Simulation summary

DFT-r2SCAN gives the (101) facet of samarium platinum silicide SmPt₂Si₂ (P4/nmm) a surface energy γ of 1.49 J/m2. r²SCAN+rVV10 gives the (211) surface of LiZnSb (F-43m) a surface energy γ of 0.68 J/m2.